First-principles data

| compound | space group | functional | volume [Å³/atom] |
|---|---|---|---|
| tetragonal Ti3Mo2Cu | P4/mmm, No. 123 | optB88-vdW | 15.4 |